First-principles data

[PBE+D3(BJ)] Al4 S1 Se2 Te1 (space group P3m1), lattice parameters set to Ga4TeSe2S values: ⟨d_NN⟩ = 2.481 Å, mean bond length between the Al site and its 4 nearest neighbours = 2.505 Å
[GGA-PBE] PtPdMn4 (space group R-3m) (remark: not the ground state): E_form = 0.31 eV per atom
[GGA-PBEsol] Hf2ZrC3 (hafnium zirconium carbide) (space group I4/mmm) (remark: without LO-TO splitting): maximum zone-center phonon frequency (no LO-TO splitting) = 614 cm⁻¹
[GGA-PBE] scandium fluoride (ScF3) (space group Pm-3m): ε(0) = 8.4
[GGA-PBEsol] Cd4SSeTe2 (space group P3m1) (remark: doubtful: the gap is so narrow that the bands may be crossed or inverted): theoretical band gap E_g = 0.02 eV
[PET-OMat-S (machine-learned potential)] Al1 Ga2 P2 Sb1 (space group P3m1): Hill shear modulus = 36.75 GPa, aggregate Young's modulus Y (VRH) = 92.04 GPa, elastic tensor component C11 = 114.4 GPa, elastic tensor component C12 = 35.73 GPa, elastic tensor component C13 = 31.34 GPa, elastic tensor component C33 = 132.6 GPa
[GGA-PBE] Li2AuAgSn2 intermetallic (space group P-6m2), biaxial ε_∥ = -1%, (0001) plane: theoretical band gap E_g = 0.00 eV
[PBE+D3(BJ)] Cu2 I1 Sb1 (space group P3m1): electronic DOS in a window of about ±0.4 eV centered on the Fermi energy = 0.302 states/eV per atom